Formula; Space group; Case; Method; Remark; Result
CdSeO4·H2O; No. 14; p-type carriers; HSE06 + spin-orbit coupling; -; "maximum power factor per unit relaxation time (PF/τ) at room temperature 5.7 ×10¹⁰ W/(m K² s); maximum power factor per unit relaxation time (PF/τ) at 600 K 8.4 ×10¹⁰ W/(m K² s); maximum power factor per unit relaxation time (PF/τ) at 900 K 9.4 ×10¹⁰ W/(m K² s)"
Ca3SiO; No. 221; -; HSE06 + spin-orbit coupling; -; "intrinsic electron or hole concentration at room temperature 6.6e+14 cm^-3; intrinsic electron or hole concentration at 600 K 1.9e+17 cm^-3; intrinsic electron or hole concentration at 900 K 1.8e+18 cm^-3"
Sn2Pd2NbY; No. 31; -; r²SCAN + spin-orbit coupling; The undoped crystal's own electrons and holes change the coefficient by 10 μV/K or more up to 10¹⁹ per cm³ at 600 K and up to 10²⁰ at 900 K, and the second set's often at heavier doping and lower temperature too. Those values, of which some even have their sign reversed, hang on the gap, and on giving electrons and holes the same relaxation time. HSE06 gives these bands a gap of 0.54 eV; "intrinsic electron or hole concentration at room temperature 9.8e+15 cm^-3; intrinsic electron or hole concentration at 600 K 2.4e+18 cm^-3; intrinsic electron or hole concentration at 900 K 2.1e+19 cm^-3"
SnZnSbAs; No. 160; -; r²SCAN + spin-orbit coupling; The undoped crystal's own electrons and holes change the coefficient by 10 μV/K or more up to 10¹⁹ per cm³ at 300 K, up to 10²⁰ at 600 K and up to 10²⁰ at 900 K, and the second set's often at heavier doping and lower temperature too. Those values, of which some even have their sign reversed, hang on the overlap, and on giving electrons and holes the same relaxation time. r2SCAN can close a real gap. HSE06 gives these bands a gap of 0.24 eV; "thermoelectric power of the undoped crystal parallel to the a axis at room temperature 1 uV/K; thermoelectric power of the undoped crystal parallel to the a axis at 600 K -15 uV/K; thermoelectric power of the undoped crystal parallel to the a axis at 900 K -15 uV/K; thermoelectric power of the undoped crystal parallel to the c axis at room temperature -197 uV/K; thermoelectric power of the undoped crystal parallel to the c axis at 600 K -180 uV/K; thermoelectric power of the undoped crystal parallel to the c axis at 900 K -167 uV/K"
CaTaO2N; Pmc21; at 600 K; r2SCAN; -; "median mean free path of heat carriers 6.0 nm; median v_g (heat carriers) 3.1 km s⁻¹; median τ_ph (heat carriers) 2.3 ps"
TiPtSi; F-43m; -; r2SCAN; -; "Raman shift Δν̃ of the most intense peak 294 1/cm; area fraction of the most intense Raman line in per cent 81; Raman scattering efficiency of the most intense mode 7200 ×10⁻⁹ per cm per sr; Raman scattering efficiency integrated over the whole spectrum 8900 ×10⁻⁹ per cm per sr; mean optical dielectric constant 16.27"
Mn5CrO8; C2/m; -; r²SCAN+U; -; "rms displacement u_rms of Mn along [100] at T = 298 K 0.073 Å; rms displacement of Mn along the b axis at 298 K 0.069 Å; rms vibrational amplitude of manganese in the c direction at 298 K 0.071 Å; rms displacement u_rms of Cr along [100] at T = 298 K 0.061 Å; rms displacement of Cr along the b axis at 298 K 0.066 Å; rms vibrational amplitude of chromium in the c direction at 298 K 0.061 Å"
Gd2NBr3; No. 2; -; r²SCAN+rVV10; -; "Gd RMS displacement per axis at 298 K 0.100 Å; N RMS displacement per axis at 298 K 0.099 Å; Br RMS displacement per axis at 298 K 0.132 Å"